Calculated properties

At the RPBE//rev-vdW-DF2 level, CHCHC(ads) → CCHC(ads) + H(ads) on the Rh(211) surface shows an activation energy (Ea) relative to the adsorbed reactant state of 1.13 eV.

At the CCSD(T)//PBE0-D3(BJ) level, the gas-phase reaction Ni(C2H4)(CO)3 → Ni(C2H4)(CO)2 + CO shows a bond-breaking enthalpy at 298 K of 79.9 kJ mol⁻¹.

At the r²SCAN level, an O atom (bonded to 3 Ga; 3.18 Å from the defect) at interstitial H (charge +1; as a hydroxyl; nearest metals Ga at 2.5 Å, Ga at 2.5 Å, Ga at 2.7 Å, Ga at 2.7 Å and Ga at 2.8 Å) in amorphous phase of In-Ga-Zn-O with 1:4:1 cation stoichiometry (remark: not checked against measurements; a learned potential made the glass; without the cell's charged background, about 0.2 eV higher per unit of positive charge; with the core hole its sign may differ) shows an O 1s binding energy shift in the initial-state approximation, relative to the O mean in the pristine film of 0.70 eV and an initial-state O 1s core-level binding energy shift relative to the same atom in the defect-free structure of 0.17 eV.

At the r²SCAN level, a dangling bond on an N atom bonded to two Ga and one Al, near SiO2/polar-Al0.25Ga0.75N interfaces (0.8 Å into the Al0.25Ga0.75N from interface 2, the N face, (000-1), of Al0.25Ga0.75N against SiO2, total charge 0, reaction: N• + H2 → N-H + H) (remark: one path at one site in one model; the start is hardly a minimum; the reactants have a lower arrangement; not checked against measurements) shows a forward activation energy of 0.01 eV and a reaction energy, ΔE of -0.67 eV.

According to HSE, H interstitial defect in a low-density amorphous InGaZnO4 network (4.75 g cm⁻³) (remark: a learned potential made the glass; not checked against measurements; the RPA puts such levels lower in energy) has a σ[ε(+1/-1)] over sites (q = -1: hydride only) of 0.18 eV.

At the ωB97X-D3(BJ) level, gaseous RuCl(NH2)⁺ (quartet, cation of: amidochlororuthenium) shows a stockholder (Hirshfeld) charge on Ru of 0.85 e, a stockholder (Hirshfeld) charge on Cl of 0.00 e, a Hirshfeld charge on the NH2 ligand of 0.14 e, an unpaired spin population on ruthenium from Hirshfeld analysis of 2.49, an unpaired spin population on chlorine from Hirshfeld analysis of 0.33 and a sum of Hirshfeld atomic spin populations over the amido ligand of 0.18.

According to transition-state theory on ωB97M-V//PBE0-D3(BJ), the gas-phase reaction Mn(EtCp)2 + HF → Mn(EtCp)F + EtCpH (remark: not checked against measurements; a ground state's spin is unsure; the products need a change of spin; the barrier from the reactants' complex may be much higher) has a lg(k′/s⁻¹) at 200 °C and 100 Pa coreactant partial pressure, pseudo-first-order of -9.8, a lg(k′/s⁻¹) at 300 °C and 100 Pa coreactant partial pressure, pseudo-first-order of -7.5 and a lg(k′/s⁻¹) at 400 °C and 100 Pa coreactant partial pressure, pseudo-first-order of -5.9.

According to PBEsol + Boltzmann transport with a constant relaxation time, Sn2RhCa [Cmcm] (r2SCAN structure, axes a < c < b) (remark: the same calculation in r2SCAN missed its lab check on Hall coefficients for a constant mean free path; a component's sign depends on the scattering that is assumed) has a low-field Hall coefficient R0 for H ∥ a at T = 295 K of 1.66 ×10⁻¹⁰ m³/C, a low-field ordinary Hall constant at 295 K for a field applied along the b direction (positive if hole-like) of 4.41 ×10⁻¹⁰ m³/C, a low-field ordinary Hall coefficient RH at 295 K for B ∥ c of 3.38 ×10⁻¹⁰ m³/C and an ordinary RH at 295 K (low-field limit, directional average, negative if electron-like) of 3.15 ×10⁻¹⁰ m³/C.

According to ωB97M-V//PBE0-D3(BJ), the gas-phase reaction AlH2(CH3) → AlH + CH4 (remark: not checked against measurements) has an enthalpy of reaction at 298 K of 107.8 kJ mol⁻¹.

At the HSE level, O_i in a-Ga-Zn-O (Ga:Zn = 1:2) (at a site where it rests at charge 0 as a peroxide ion, with O bonded to Ga at 1.90 Å, Zn at 2.08 Å, and O bonded to Zn at 1.92 Å, Zn at 1.98 Å, Fermi level at the conduction band minimum, against ½O2) (remark: a learned potential made the glass; not checked against measurements, and a related check on crystals missed; a single hole may be bound too weakly; one site in one model; a lower form of another sort isn't counted) shows a formation energy at charge -1 of -0.08 eV.

According to LAK on r2SCAN geometries, an O atom (bonded to 1 In and 3 Zn; 3.63 Å from the defect) at an O vacancy holding one H (charge +1; as H on metal; the missing O was bonded to 1 Ga and 3 Zn; nearest metals Ga at 1.7 Å, Zn at 1.9 Å, Zn at 2.5 Å, Zn at 2.6 Å and Zn at 3.2 Å) in amorphous phase of In-Ga-Zn-O with 1:1:4 cation stoichiometry (remark: such values missed their lab check; a learned potential made the glass; includes a lasting rearrangement of the glass) has an electric quadrupole coupling constant C_Q of the O-17 nucleus of -2.24 MHz.

At the r2SCAN+rVV10 level, a surface Si atom (bonded to Cl and 3 Ge; 2.0 Å below the surface's top heavy atom) of Cl-terminated Si0.5Ge0.5(100)-(2×1) (one Cl per dimer atom) (remark: one random arrangement of the alloy) shows an internuclear distance of the silicon-chlorine bond of 2.04 Å, a d_min(Si–Ge) of 2.38 Å and a d_max(Si–Ge) of 2.46 Å.

At the rev-vdW-DF2 level, the reaction Ta(N(CH3)2)(NH2)* + H* → Ta(NH2)* + HN(CH3)2* on N-terminated ε-TaN(10-11) shows a breaking Ta-N bond distance at the TS of 2.55 Å, a forming N-H bond distance at the TS of 1.31 Å, a TS imaginary mode frequency with a frozen slab (absolute value) of 1060 cm⁻¹, a transition-state net Bader charge of the adsorbate of -0.13 e and a zero-point vibrational energy correction to the forward reaction barrier of -0.02 eV.

According to harmonic transition-state theory on optB88-vdW//rev-vdW-DF2, SiIN(CH3)2(a) → N(CH3)2(a) + SiI(a) at the Si-terminated MoSi2(112) surface, tetragonal polymorph (remark: the same calculation in rev-vdW-DF2 missed its lab check on barriers) has a base-10 logarithm of the forward reaction rate constant in s⁻¹ at 200 °C of 11.2, a base-10 logarithm of the forward reaction rate constant in s⁻¹ at 300 °C of 11.5 and a base-10 logarithm of the forward reaction rate constant in s⁻¹ at 400 °C of 11.8.

According to optB88-vdW//rev-vdW-DF2, the elementary step CH3F* → CH3* + F* on the Si-terminated (011) surface of MnP-type RhSi (axes b < a < c) (remark: the same calculation in rev-vdW-DF2 missed its lab check; a structure isn't fully relaxed) has an activation energy (Ea) relative to the adsorbed reactant state of 0.44 eV and a transition-state energy referenced to the vapor-phase reactant of 0.10 eV.

According to optB86b-vdW, a parallel bilayer of MgCl2 on H-MoTe2 in AbA CaB stacking (sites lettered from the bottom, anions in capitals, strained to a common lattice) (remark: not checked against measurements) has a ΔV (top vacuum − bottom vacuum) of 177.6 mV, an interlayer C-mode frequency (rigid-layer approximation) of 13.9 cm⁻¹ and an interlayer breathing mode of rigid layers of 33.3 cm⁻¹.